[the study of adsorption in HSE06+D4 (starting from r²SCAN's structures)] alpha-Ti [P63/mmc], (0001) surface: energy of adsorption of OH from the D4-corrected HSE06 hybrid functional = -2.893 eV